Simulation summary

Q: What does r2SCAN give for ZrSiS₄ (I4₁/a, tetragonal)?
A: The formation enthalpy is -1.10 eV per atom.

Task: estimate the HSE06 result for AlB₄Sb₃As₂ (R3m, rhombohedral).
Answer: calculated energy gap 0.00 eV

Q: What does MACE-MPA-0 (machine-learned potential) give for ZnYAlSeTe3 (P1) (remark: without LO-TO splitting)?
A: The ω_max(Γ) is 328 cm⁻¹.

Q: What does MS0 give for Co3Ni5 (Pmm2)?
A: The net magnetic moment μ is 1.14 Bohr magnetons per atom.

Q: What does HSE06 give for Mg₆SnSiNF (F-43m, cubic) (uniaxially strained by -2.4% along [111])?
A: The strain energy Es is 3.596 meV atom⁻¹ and the σ (uniaxial, tension positive) is -3.004 GPa.

Q: What does r2SCAN+D3(BJ) give for C₂H₁₂Ga₂N₂ (P2₁/c, monoclinic) (under +1.5% shear between [001] and [010])?
A: The strain energy Es is 0.109 meV atom⁻¹ and the shear stress is 0.132 GPa.

Q: What does HSE06 give for KCr₂F₇ (Cmmm, orthorhombic) (constrained to the KTi₂F₇ lattice)?
A: The calculated energy gap is 2.84 eV.

Task: estimate the EAM (force field) result for Co2NiPt3 (P3m1).
Answer: lowest ω_opt(Γ) (< 0 if imaginary) 42.56 cm⁻¹

Task: estimate the PBEsol result for HfTiMo2O10 (P-1) (+2.4% uniaxial strain along [001]) (remark: doubtful).
Answer: directional harmonic mean hole mass ⟨1/mh*⟩⁻¹ 0.670 m_e

Task: estimate the PBEsol result for Sn₄SSeTe₂ (C2/m, monoclinic).
Answer: formation enthalpy -0.36 eV per atom

Task: estimate the PBEsol result for VHf₂NbO₈ (Cmm2, orthorhombic).
Answer: calculated energy gap 0.00 eV

Q: What does TASK give for Mg₃CrO₆ (R3, rhombohedral) (remark: doubtful)?
A: The conduction-band effective mass is 3.55 m_e.

Task: estimate the r2SCAN result for IrMn (P4/mmm, tetragonal).
Answer: compression modulus 173 GPa

Task: estimate the SevenNet-l3i5 (machine-learned potential) result for Mn₂Mo (C2/m, monoclinic).
Answer: compression modulus 169 GPa

Q: What does HSE06 give for Ru₂As₂TeSe (P-1, triclinic)?
A: The calculated energy gap is 1.57 eV.

Q: What does r2SCAN give for AuAlTeSe (P4mm, tetragonal)?
A: The lattice parameter a is 3.957 Å, the lattice parameter c is 11.42 Å, the volumetric mass density is 7.993 g/cc, the mean nearest-neighbour distance is 2.661 Å, the shortest center-to-vertex distance in the Au coordination polyhedron is 2.798 Å and the maximum first-shell Au–neighbour separation r_max is 3.158 Å.